Calculated properties

cubic Cu3NbSe4 (100)/sulvanite-type Cu3VSe4 (100)
functional: r2SCAN+rVV10
shortest distance across: 2.38 Å